formula & space group & system & method & remark & surface energy γ [J/m²] \\
\hline
CoGe2 & Fm-3m & (110) surface, no spin & PBEsol & - & 1.28 \\
CuNiSrP$_2$ & #119 & (104) surface, no spin & r2SCAN & - & 0.77 \\
GaMgLuO$_4$ & #160 & (10-14) surface & r2SCAN & - & 1.47 \\
Sc6In4S13 & C2/m & (001) surface & r2SCAN & - & 0.35 \\
TiTaB2 & Pmc21 & (011) surface & PBEsol & - & 3.58 \\
V$_3$IrO$_8$ & #44 & (100) surface & r2SCAN & - & 0.46 \\
CuCo2O4 & I41/amd & (121) surface & r2SCAN & may be polar & 1.65 \\
Hg$_3$Te$_2$I$_2$ & #199 & (211) surface & r2SCAN+rVV10 & - & 0.32 \\
LiGaSn2N4 & I-42m & (111) surface & r2SCAN & may be polar & 2.04 \\
anti-ThCr2Si2-type BiLa$_2$O$_2$ & - & (101) surface & r2SCAN+rVV10 & - & 0.85 \\
Pt$_3$Co$_2$ & #139 & (107) surface & r2SCAN & - & 1.86 \\
PON & I212121 & (100) surface & r2SCAN & - & 1.26 \\
MnO2 & Pbcn & (110) surface & r2SCAN & - & 1.16 \\
NbHfBa$_2$O$_6$ & #225 & (111) surface & r2SCAN+rVV10 & - & 1.84 \\
CuZrHf & #129 & (111) surface & r2SCAN & - & 2.08 \\
BeNi$_2$Li & #225 & (111) surface, no spin & PBEsol & - & 1.97 \\
Li2InAl & F-43m & (111) surface & r2SCAN & - & 0.64 \\
niobium gallium carbide MAX phase & - & (10-10) surface & r2SCAN & - & 2.01 \\
Mg3InSb5Se6S6 & Cm & (10-1) surface & r2SCAN & - & 0.16 \\
ScSbS$_3$ & #33 & (001) surface & r2SCAN & may be polar & 0.44 \\
cubic tin dioxide & #205 & (221) surface & r2SCAN+rVV10 & - & 1.81 \\
CdBa$_2$As$_2$ & #6 & (001) surface & r2SCAN & - & 0.55 \\
Na$_8$LiC$_3$N$_{15}$ & #160 & (01-12) surface & r2SCAN & may be polar & 0.60 \\
Hf2SiN4 & Fd-3m & (111) surface & r2SCAN & perhaps lowered by a distortion & 1.59 \\